DFT results

Formula  Space group  System  Theory  Result
titanium silicide (Ti8Si)  C2/m, No. 12  (20-1) face  DFT (PBEsol)  surface energy σ 2.02 J m-2
MgCdSi2As4  I-4, No. 82  B_Si center  the study of a defect (r²SCAN, against HSE06's band edges)  defect formation energy (DFE) with E_F at the center of the band gap, under defect-favoring growth conditions 1.00 eV